Simulation summary

* SrPtBi (Pnma): isotropic Eliashberg theory in r2SCAN superconducting temperature by isotropic Eliashberg theory in r2SCAN 0.4 K
* MoRh2Zn (P4/mmm): isotropic Eliashberg theory in r2SCAN superconducting temperature by isotropic Eliashberg theory in r2SCAN 1.5 K
* ScTiMo2C4 (P-3m1): isotropic Eliashberg theory in r2SCAN superconducting temperature by isotropic Eliashberg theory in r2SCAN 36.4 K
* TiCu2Hg (Fm-3m): isotropic Eliashberg theory in r2SCAN superconducting temperature by isotropic Eliashberg theory in r2SCAN 0.0 K